H at the symmetric [1-210] tilt grain boundary with (10-13) boundary plane in hcp Ru, one solute atom per 0.67 nm² by DFT-r2SCAN (remark: not checked against measurements; the host has moments that may be an artifact) -> free-surface segregation energy from an interstitial site in bulk Ru (negative if bound) (solute at its most stable site on either fracture surface) -0.94 eV
Cu2O(100) with 5.6 bridging OH per 100 Å² (model for the native oxide on copper), reaction Mo(C6H6)2 → C12H11Mo* + H* (by C-H scission), 1.43 nm² cell by r2SCAN+rVV10 -> H-O distance at the transition state (a bond that the reaction forms) 1.29 Å, C-Cu distance at the transition state (a bond that the reaction forms) 2.04 Å, C-H distance at the transition state (a bond that the reaction breaks) 1.36 Å, lower bound on the transition state's imaginary frequency 1256 cm-1, zero-point correction to the transition-state energy (relative to the separated reactants) -0.16 eV
abstraction GeCl4(g) + SiH3(g) → GeCl3(g) + SiH3Cl(g) by CCSD(T)//ωB97X-D3(BJ) (remark: the same calculation in ωB97M-V missed its lab check on activation energies; its basis overbinds saddles with such heavy atoms, so the barrier is probably too low) -> activation enthalpy at 298 K (from separated reactants, doublet path) 34.2 kJ/mol
cation-deficient rocksalt Al0.75Sc0.25N with 18.8% Hf and 6.25% compensating vacancies on the cation sublattice, stress-free, one quasi-random Al24Sc12Hf9N48 cell by r2SCAN+rVV10 (remark: this method missed its lab check) -> energy relative to the wurtzite phase -8.7 meV per formula unit
gaseous InF3(SMe2), name: (dimethyl sulfide)trifluoroindium by ωB97X-D3(BJ) -> zero-point energy 2.279 eV
InGaZnO4 with an amorphous structure, O atom (bonded to 1 In and 2 Ga; 2.81 Å from the defect) at an O vacancy holding one H (charge -1; as H on metal; the missing O was bonded to 1 In, 1 Ga and 1 Zn; nearest metals In at 1.5 Å, Ga at 1.6 Å, Ga at 2.6 Å, Ga at 3.5 Å and Ga at 3.6 Å) by DFT-r2SCAN (remark: such values missed their lab check; a learned potential made the glass; the structure isn't a minimum in HSE06; metals trap two of the electrons, and in HSE06 such forms are almost never as stable as charge +1) -> quadrupole coupling C_Q of ¹⁷O 3.35 MHz, field-gradient asymmetry η 0.88
gaseous HfCpF3⁺, doublet, cation of: (cyclopentadienyl)trifluorohafnium by ωB97X-D3(BJ) -> largest F-Hf-F angle 113 degrees
a 2-atom Cu cluster on Si(100)-(2×1), with one H on each dimer atom, lowest flat-lying form by r2SCAN+rVV10 -> shortest Cu-Cu distance within the cluster 2.28 Å, shortest distance to a surface H atom 1.76 Å, net Bader charge on the cluster -0.05 e, net Hirshfeld spin moment on the cluster 0.0 μB, adhesion energy against the free cluster frozen in this shape (positive if bound) 2.88 eV
electron-impact fragmentation of Ru(C2H4)(CO) gas into the anion Ru(C2H4)⁻ and the cation CO⁺ by CCSD(T)//ωB97X-D3(BJ) (remark: not checked against measurements; some of this molecule's thresholds have a large triples correction; a ground state's spin is unsure) -> thermochemical threshold energy at 0 K 15.53 eV
amorphous indium gallium zinc oxide with an atomic ratio of In:Ga:Zn = 3:1:1, O atom (bonded to 4 In; 2.96 Å from the defect) at an O vacancy holding one H (charge -1; as H on metal; the missing O was bonded to 3 In and 1 Ga; nearest metals Ga at 1.7 Å, In at 2.4 Å, In at 2.6 Å, In at 2.9 Å and In at 3.4 Å) by HSE06 on r2SCAN geometries (remark: such values missed their lab check; a learned potential made the glass; it may ionize in a larger cell; metals trap two of the electrons, and in HSE06 such forms are almost never as stable as charge +1; includes a lasting rearrangement of the glass) -> quadrupole coupling C_Q of ¹⁷O 1.49 MHz
amorphous indium-zinc oxide (1:5 In:Zn), O atom (neighbours Zn at 1.89 Å (which has 4 O), Zn at 1.92 Å (4 O), Zn at 1.96 Å (4 O), Zn at 2.04 Å (5 O); 3.36 Å from the defect) at an O vacancy (charge +2; the missing O was bonded to 4 Zn; nearest metals Zn at 1.7 Å, Zn at 2.1 Å, Zn at 2.9 Å, Zn at 2.9 Å and Zn at 3.0 Å) by DFT-r2SCAN (remark: such values missed their lab check; a learned potential made the glass) -> quadrupole coupling C_Q of ¹⁷O 1.51 MHz, field-gradient asymmetry η 0.86
amorphous indium gallium zinc oxide with an atomic ratio of In:Ga:Zn = 2:3:1, Ga atom (neighbours O at 1.82, 1.84, 1.86 and 1.89 Å; nearest metal Zn at 2.87 Å; 2.94 Å from the defect) at interstitial H (charge +1; as a hydroxyl; nearest metals Ga at 2.4 Å, Ga at 2.7 Å, In at 2.7 Å, Zn at 2.8 Å and Ga at 2.9 Å) by HSE06 on r2SCAN geometries (remark: such values missed their lab check; a learned potential made the glass) -> quadrupole coupling C_Q of ⁷¹Ga 19.0 MHz, field-gradient asymmetry η 0.78
Si0.5Ge0.5(100)-(2×1), with one H on each dimer atom, after replacing 0.8 H per nm² by I, 1.23 nm² cell by r2SCAN+rVV10 (remark: one random arrangement of the alloy; this method missed its lab check on level shifts) -> shift of the vacuum level from the unmodified surface (against the potential deep in the slab) 0.30 eV
tetragonal iridium(IV) oxide (P42/mnm, tetragonal), neutral missing Ir atom by RPBE on r2SCAN geometries (remark: not checked against measurements) -> formation energy (against bulk Ir) 2.20 eV
antiperovskite InY3C, r2SCAN structure by LAK (remark: its Fermi surface is small, so slight doping could change this greatly) -> ballistic conductance per area (across the (001) plane) 0.0360 ×10¹⁵ S/m², ballistic conductance per area (across the (110) plane) 0.0326 ×10¹⁵ S/m², ballistic conductance per area (across the (111) plane) 0.0332 ×10¹⁵ S/m²
monoclinic hafnium zirconate (Pc, monoclinic), interstitial Cu (Cu_{i}) diffusion, an ordered alloy, path: the lowest for long-range travel along one line, charge +2 by DFT-r2SCAN (remark: not checked against measurements) -> migration barrier 1.92 eV
a-SiCN:H (39 at.% H, Si36N22C28H54), one Cl2 molecule by r2SCAN+rVV10 (remark: not checked against measurements; the glass is a bond-switching model; for the intact gas, which may also react with the glass; in some cells the gas is partly an ion, which semilocal DFT favours) -> solution energy at the lowest site (from the free gas, negative if bound, median over 5 cells) -0.47 eV, solution energy at the lowest site with zero-point energy (from the free gas, negative if bound, median over 5 cells) -0.45 eV
OH-terminated amorphous TiO2 (4.1 OH nm⁻²), reaction O-H* + HfCl4 → O-HfCl3* + HCl at a full inhibitor layer of butylphosphonic acid (bound by BuPO3H2 + OH* → PC4H10O3* + H2O; 3.4 per nm²), less one molecule per cell,, 1.46 nm² cell, gas at 10 Pa by transition-state theory on HSE06-D3(BJ)//r2SCAN+rVV10 (remark: not checked against measurements; from a constrained structure, not a true saddle; one patch of a glass that a learned potential made; the products lie above the transition state; the reference layer relaxed to a lower form; with estimated vibrations) -> log10 of the net rate per site in s⁻¹, ignoring competing reactions (150 °C) -14.2, log10 of the net rate per site in s⁻¹, ignoring competing reactions (250 °C) -8.6, log10 of the net rate per site in s⁻¹, ignoring competing reactions (350 °C) -6.3
an O vacancy with added Cl near the interface of amorphous HfO2 on amorphous In2O3, 0.0 Å into the amorphous HfO2 from interface 1 by DFT-HSE06 (remark: one site in one model) -> net spin moment (charge state +1) 0.00 μB, length of the Cl atom's shortest bond, to In (charge state +1) 2.501 Å, intrinsic atomic orbital (IAO) charge of the Cl atom (charge state +1) -0.11 e
OH-terminated amorphous Ta2O5 (4.7 OH nm⁻²), reaction O-H* + Mo(cht)(CO)3 → O-Mo(CO)3(cht·H)* (Mo(cht)(CO)3 = tricarbonyl(cycloheptatriene)molybdenum), 1.27 nm² cell, gas at 10 Pa by transition-state theory on r2SCAN+rVV10 (remark: this method missed its lab check on sticking probabilities; one patch of a glass that a learned potential made; the product can fall back, so it assumes a further step that takes 1 s; the saddle may be that of another motion; the slab has a lower form; with estimated vibrations) -> log10 of the net rate per site in s⁻¹, ignoring competing reactions (150 °C) -5.4, log10 of the net rate per site in s⁻¹, ignoring competing reactions (250 °C) -6.5, log10 of the net rate per site in s⁻¹, ignoring competing reactions (350 °C) -7.9, log10 of the net rate per site in s⁻¹, ignoring competing reactions (450 °C) -8.9
amorphous indium gallium zinc oxide with an atomic ratio of In:Ga:Zn = 4:2:3, O atom (neighbours Zn at 1.89 Å (which has 4 O), In at 2.04 Å (5 O), In at 2.05 Å (5 O)), defect-free, quenched sample 3, 1 eV broadening, energy scale calibrated to ZnO's measured peak by r2SCAN with a full core hole (remark: such values missed their lab check; a learned potential made the glass) -> onset of the O K-edge absorption (where the cross-section reaches 0.25 Mb) 531.31 eV, centroid of the O K-edge absorption (over 528 to 548 eV) 538.40 eV, peak energy of the O K-edge absorption (1st of 4 peaks) 533.3 eV, peak energy of the O K-edge absorption (2nd of 4 peaks) 535.3 eV, peak energy of the O K-edge absorption (3rd of 4 peaks) 538.3 eV, peak energy of the O K-edge absorption (4th of 4 peaks) 544.2 eV
gas-phase dissociative ionization e⁻ + AlMe3(PH3) → AlMe2(PH3)⁺ + CH3 + 2 e⁻ by r2SCAN-D4//ωB97X-D3(BJ) (remark: not checked against measurements) -> thermochemical threshold energy at 0 K 8.58 eV
amorphous In-Ga-Zn oxide (In:Ga:Zn = 2:1:1), O atom (bonded to 3 In and 1 Zn; 3.87 Å from the defect) at an O vacancy holding two H (charge +2; as one H on metal and a hydroxyl; the missing O was bonded to 1 In, 1 Ga and 2 Zn; nearest metals In at 1.8 Å, Zn at 2.0 Å, Zn at 2.2 Å, Ga at 2.4 Å and Zn at 3.6 Å) by DFT-r2SCAN (remark: not checked against measurements; a learned potential made the glass; without the cell's charged background, about 0.2 eV higher per unit of positive charge; with the core hole its sign may differ) -> initial-state O 1s binding-energy shift (relative to its element's mean in the defect-free film) 0.16 eV, initial-state O 1s binding-energy shift (relative to the same atom without the defect) 0.41 eV
gaseous TiF(NH2), name: amidofluorotitanium by B2GP-PLYP-D3(BJ)//ωB97X-D3(BJ) (remark: the singlet is spin-contaminated, so the true gap is probably about twice this) -> electronic energy of the singlet relative to the triplet 0.39 eV